First-principles data

Cs5C6 (C2221, No. 20) was studied in r2SCAN+rVV10, where its magnetic moment equals 0.00 μB per atom. Ag2FeSnSe4 (Pmn21, No. 31) was studied in r2SCAN+rVV10, where its magnetic moment equals 0.00 μB per atom.